DFT results

| Crystal | Space group | Theory | N(E) within ~0.4 eV of E$_F$ [states/eV per atom] |
|---|---|---|---|
| MoRh | Pmma | HSEsol | 0.475 |